[rev-vdW-DF2] the reaction Hf(N(CH3)2)3(NH2)* → Hf(N(CH3)2)2(NH2)* + N(CH3)2* on Hf/N-terminated HfN(100) (remark: this method missed its lab check): activation energy (E_a) relative to the adsorbed reactant state = 1.23 eV